According to HISS, the (001) TaBa2O4 surface (space group #139) (6.6 Å thick film) (remark: doubtful: it includes the strain energy of another functional's geometry) has a surface energy of 0.27 J/m2.
At the PET-OMAD-S (machine-learned potential) level, the (110) surface of CaSc2In3 (space group P4/mmm) (10.1 Å film) shows a surface energy of 0.86 J/m2.
At the SevenNet-0 (machine-learned potential) level, the (100) Cr2La2CSi2 surface (space group #139) (9.9 Å thick film) shows a surface energy of 0.86 J/m2.
At the HSE level, the (11-20) PdBaSbO6 surface (space group #149) (5.3 Å thick film) (remark: doubtful: it includes the strain energy of another functional's geometry) shows a surface energy of 0.94 J/m2.